DFT results

crystal	space group	functional	magnetization M [μB per atom]
MnPt7	No. 166	DFT-PBEsol	0.00